Calculated properties

Task: estimate the r2SCAN+rVV10 result for MnCuP (P4/nmm).
Answer: ΔHf -0.35 eV/atom

Task: estimate the r2SCAN result for BaB2O4 (R-3c).
Answer: net spin moment 0.00 Bohr magnetons per atom